Crystal, System, Functional, Remark, Result
amorphous SiO2 with 4.1 OH per nm², "C atom (in CH3Ga; bonded to 3 H and Ga) of the adsorbed product of the step O-H* + O-GaMe2* → (O)2GaMe* + CH4 (earlier: GaMe3 binds at O-H and loses Me as CH4), coverage 0.69 per nm²", r2SCAN ΔSCF on r2SCAN+rVV10 geometries, "not checked against measurements; one small patch, and a learned potential made the glass; the surface is metastable, as it has a lower form; the product may have lower forms", core-level C 1s binding-energy shift (relative to C bonded to 3 H and Ga in gaseous GaMe3) 0.80 eV; initial-state part of the C 1s shift (relative to C bonded to 3 H and Ga in gaseous GaMe3) 1.50 eV; final-state (screening) part of the C 1s shift (relative to C bonded to 3 H and Ga in gaseous GaMe3) -0.70 eV
amorphous Al₂O₃ surface with F at an areal density of 7.2 atoms/nm², "C atom (bonded to H and 2 C; one of 5 alike) of intact adsorbed aniline, coverage 0.90 per nm²", r2SCAN ΔSCF on r2SCAN+rVV10 geometries, "not checked against measurements; one small patch, and a learned potential made the glass; the surface is metastable, as it has a lower form; a bond of the surface opens", "core-level C 1s binding-energy shift (relative to C bonded to H and 2 C in gaseous aniline, 1.39 and 1.39 Å from its heavy neighbours) 0.82 eV; initial-state part of the C 1s shift (relative to C bonded to H and 2 C in gaseous aniline, 1.39 and 1.39 Å from its heavy neighbours) 1.53 eV; final-state (screening) part of the C 1s shift (relative to C bonded to H and 2 C in gaseous aniline, 1.39 and 1.39 Å from its heavy neighbours) -0.71 eV"